{"formula": "surface reaction CH3CO_ads → CH3_ads + CO_ads over W(110)", "xc": "RPBE//rev-vdW-DF2", "activation barrier from the adsorbed reactant [eV]": 1.49}
{"formula": "CH2CHCH adsorbed on Co/Si-terminated CoSi2(110)", "xc": "RPBE//rev-vdW-DF2", "remark": "the same calculation in rev-vdW-DF2 missed its lab check", "formation energy (against CH4(g) and H2(g)) [eV]": 3.25}